Calculated properties

We ran PBEsol on AgPdAl2 in No. 225 and found that its mean density of states in a window of roughly ±0.2 eV centred on EF is 0.204 states/eV per atom, its VRH shear modulus G is 40.88 GPa, its VRH Young's modulus is 112.0 GPa, its c11 is 163.1 GPa, its c12 is 132.8 GPa and its c44 is 77.35 GPa.
We ran LDA on VTaGe4 in P-1 and found that its mean density of states in a window of roughly ±0.4 eV centred on EF is 0.396 states/eV per atom.